{"compound": "Hf diffusion within the Σ5 symmetric tilt grain boundary with (310) boundary plane and [001] tilt axis in fcc Rh", "method": "RPBE", "remark": "the same calculation in r2SCAN missed its lab check", "migration energy of the Hf–vacancy pair on Rh sites along [001] [eV]": 1.27, "migration energy of the Hf–vacancy pair on Rh sites along [1-30] [eV]": 1.42, "Hf interstitial(cy) migration barrier along [001] [eV]": 1.34}